Formula; Symmetry; Case; Method; Remark; Electron affinity χ [eV]; experiment
Cd1 Te2 Zn1; Pmn21, orthorhombic; (100) facet, 9.0 Å slab; RPBE; -; 3.41; -
BiSb5Se2Te7; Cm; sheet, 1 layer; r2SCAN+rVV10; doubtful; 4.48; -
rutile GeO2; P42/mnm, tetragonal; (001) facet, 5.8 Å slab; PBE+D3(BJ); -; 5.82; -
GeSb2SeTe3; -; sheet; r2SCAN; doubtful; 3.94; -
As1 Ga1 In1 N1; R3m, rhombohedral; (11-20) facet, 5.6 Å slab; PBE; -; 4.63; -
Al1 N1; F-43m, cubic; (110) facet, 6.2 Å slab; SCAN; -; 3.10; Al1 N1 (phase not stated): electron affinity 1.9 eV (clean surface, approximate)
HfO2; Pca21; (100) surface, 7.8 Å film; LDA; -; 3.52; HfO2 (phase not stated): electron affinity 2.7 eV
InGaSe2; R3m; sheet, 3 layers; PBE+D3(BJ); doubtful; 4.85; -
Se2 W1; -; two-dimensional structure; r2SCAN; -; 3.69; -
TiWO5; Pmn21; (100) surface, 7.6 Å film; r2SCAN; -; 4.69; -
Li3 P1 S4; I-42m, tetragonal; (100) facet, 5.5 Å slab; PBE0@PBE; -; 2.20; -
ScCuTe2; P3m1; (11-20) surface, 8.5 Å film; PBE; -; 3.95; -
PdSeS; Pca21; (100) surface, 5.8 Å film; PBE; -; 4.66; -
Br1 Mg2 P1; R3m, rhombohedral; (11-20) facet, 12.7 Å slab; HSE06@PBE; -; 3.87; -
SiGe; P3m1; (11-20) surface, 5.9 Å film, hydrogen-capped; PBE; -; 3.28; -
SiO2; -; (110) film, about 11 Å thick; r2SCAN; -; 4.20; -
Bi1 Sc3 Se2 Te4; -; two-dimensional structure; PBE+SOC; doubtful; 5.01; -
O6 Sn1 Sr2 Ti1; I4/m, tetragonal; (100) facet, 5.6 Å slab; PBEsol; -; 2.41; -
Br2 Cl3 Na5; C2/m, monoclinic; (001) facet, 12.8 Å slab; PBE+D3; -; 2.03; -
Ga2 Se1 Te1; P-3m1, trigonal; two-dimensional structure, layer count 2; MS2; -; 3.80; -
trirutile MgBi2O6; -; (100) facet, 7.3 Å slab; r2SCAN; -; 7.03; -
HSnPO3; Cc; sheet, 1 layer; LDA; -; 2.17; -
Cd1 Hg2 Te3; -; slab model of the (010) surface, parent-cubic {110} orientation, with a thickness of about 14 Å; r2SCAN; -; 4.34; -
Cd1 Hg4 Se5; I-4m2, tetragonal; (100) facet, 4.4 Å slab; r2SCAN+D3(BJ); -; 4.24; -
Cd1 Hg1 S1 Se1; R3m, rhombohedral; (11-20) facet, 6.4 Å slab; PBE; -; 4.46; -
Sb2Se3; -; I substituting for Se (site 1 of 3) in a sheet, 5.56% I; HSE06; doubtful; 4.05; -
Al1 Ga5 N6; P31m, trigonal; (10-10) facet, 9.6 Å slab; PBE; -; 3.99; -
Cd1 Mg2 O4 Zn1; Cm, monoclinic; (010) facet, 5.1 Å slab; r2SCAN; -; 3.62; -
2H-SnS2; P-3m1; sheet, 2 layers; HSE06@PBE; -; 4.99; SnS2 (P-3m1): electron affinity 4.16 eV (single crystal, 300 K, slight surface contamination, possible band bending, XPS and IPES)
Pb2 S1 Se1; R-3m, rhombohedral; (10-10) facet, 4.9 Å slab; PBEsol; -; 3.60; -
rutile SnO2; P42/mnm; (100) surface, 9.7 Å film; PBE; -; 6.51; SnO2 (P42/mnm): electron affinity 4.3 eV
InGa2As3; Imm2; (010) surface, 6.2 Å film; r2SCAN; -; 4.86; -